Simulation summary

Si(100)(2×1) with H–Si–Si–H dimers after replacement of H by Br to a coverage of 3.4 × 10¹⁴ atoms/cm², recoil ejection of Br from the surface, outward normal impulse on an outermost bromine atom bound to 1 surface silicon atom, 1.18 nm² simulation cell at 0 K | DFT-r2SCAN (remark: Bader's method divides the host's own bonds unreliably) | mean Bader charge ⟨q_Si⟩ of its bonding partners before the recoil 0.52 e